Simulation summary

A Si dopant on an As site in SrAs₂O₆ in P3̄1m (1 of 6 replaced) was studied in revTPSS, where its net spin magnetization integrated over the cell equals 1 μ_B and its largest local spin magnetic moment μ_spin equals 0.109 μ_B.

A Ga dopant on a Si site (site 5 of 5) in ordered Sn₀.₀₆₂₅Ge₀.₀₆₂₅Si₀.₈₇₅ in P4̄2m (1 of 28 replaced) was studied in RPBE (remark: doubtful), where its net spin magnetization integrated over the cell equals 0.256 μ_B and its largest local spin magnetic moment μ_spin equals 0.019 μ_B.

Within PW91, a Zn dopant on an In site (site 3 of 4) in ordered In₀.₆₂₅Sc₀.₃₇₅N in Cmm2 (20% Zn doping) (remark: doubtful) is found to have a net spin magnetization integrated over the cell of 0.201 μ_B and a largest local spin magnetic moment μ_spin of 0.065 μ_B.

A neutral Al vacancy (site 3 of 3) in GaAl3Sb2As2 in Pm (32-atom cell) was studied in HSEsol (remark: doubtful: the moment doesn't fit the electron count, so bands are partly filled on this k-mesh), where its net spin magnetization integrated over the cell equals 1.75 μ_B and its largest local spin magnetic moment μ_spin equals 0.265 μ_B.